Compound  Space group  Case  Functional  Remark  Result  expt.
NiWP2  P63/mmc, #194  (10-10) surface, film 14.4 angstroms in thickness  BEEF-vdW  doubtful: it includes the strain energy of another functional's geometry  surface energy 1.80 J/m2  -
YInSnBr6  P312  neutral Sn interstitial, 27-atom cell  DSH  -  theoretical widest gap near the Fermi level 2.951 eV; theoretical gap between filled and empty levels 2.951 eV  -
Cd2Ge2PAs3  C2, #5  -  PET-OMat-S (machine-learned potential)  -  bulk modulus 53 GPa  -
FeSi2  Cmce  -  DFT-LDA  -  theoretical widest gap near the Fermi level 0.642 eV; theoretical gap between filled and empty levels 0.642 eV  band gap = 0.89 eV (β, direct, optical absorption)
TaCo8  I4/mmm  -  EAM (force field)  without LO-TO splitting  highest zone-center phonon 270 cm-1  -
Al5BN3As3  P3m1  neutral N vacancy (site 1 of 3), 48-atom cell  DFT-LDA  -  density of states within about 0.4 eV of the Fermi level 0.138 states/eV per atom  -
ScTiN  Pnma  (100) surface, 10.6 Å film  r2SCAN meta-GGA  doubtful: the cells may differ in a second way, such as a distortion that only some of them made, so their differences needn't come from the stated change  work function 3.35 eV  -
Ti2Ni3Cu  P-3m1, #164  (11-20) surface, film 4.1 angstroms in thickness  DFT (PBEsol)  -  density of states within about 0.2 eV of the Fermi level 0.975 states/eV per atom  -
Ti13Ni2  P-1, #2  (0 1 0) surface, film 12.8 angstroms in thickness  HISS  -  work function 3.32 eV  -
Ti5WGe2Si2  Cmmm, #65  -  rev-vdW-DF2  -  theoretical band gap 0.00 eV  -
Ba2LaRuO6  R-3, #148  substitutional Ge impurity at the Ru site, substituted fraction x = 1/4  r2SCAN+rVV10  not the ground state  net spin moment of the cell 8 μB; largest spin moment on one atom 1.612 μB  -
post-perovskite NaCoF3  -  (1 1 0) surface, film 8.5 angstroms in thickness  DFT (PBEsol)  -  density of states within about 0.2 eV of the Fermi level 0.819 states/eV per atom; spin polarisation near the Fermi level -100 %  -
RbCl  R3m  Ba substituting for Rb (site 1 of 2), 1 in 14  BEEF-vdW  doubtful  net spin moment of the cell 0.011 μB; largest spin moment on one atom 0.000 μB  -
MoPt9In2  P4/mmm, #123  -  optB86b-vdW  -  density of states within about 0.4 eV of the Fermi level 0.633 states/eV per atom  -
LaRhNiSi2  P4/nmm, #129  (1 0 0) surface, film 6.1 angstroms in thickness  TASK  -  work function 3.48 eV  -
MgRh6SiAs3  P-6m2, #187  -  DFT (PBEsol)  -  elastic constant C33 257.7 GPa; elastic constant C44 64.75 GPa; Poisson's ratio (Hill average) 0.348  -